{"compound": "Th7Rh3", "space_group": "P63mc", "method": "MS2", "a-axis lattice constant [Å]": 9.884, "c-axis length [Å]": 6.186, "expt.": "a = 10.031, c = 6.287 Å (D102)"}
{"compound": "Ba6Al4(B6O13)(B6O14)(BO3)2", "space_group": "P-1", "method": "LAK", "enthalpy of formation [eV atom⁻¹]": -2.94}